Within r2SCAN+rVV10, the reaction Ga-O + HF → Ga-F + H-O of one molecule with one Ga-O bond in InGaZnO4 glass (at one 1.84 Å bond picked as typical, with the attacked Ga bonded to 4 O, and the leaving O to 2 Ga and 2 In at angles of 104°, 121° and 135° to the bond, in the product) (remark: a learned potential made the glass; other bonds change too; the molecule falls apart with no barrier; the attacked bond doesn't fully break) is found to have a partial charge of the attacked gallium from Bader analysis of 1.95 e, a QTAIM charge of the leaving O atom of -1.29 e, a Bader charge q of the F from the incoming molecule of -0.80 e and a Bader charge of the transferred hydrogen of 0.61 e.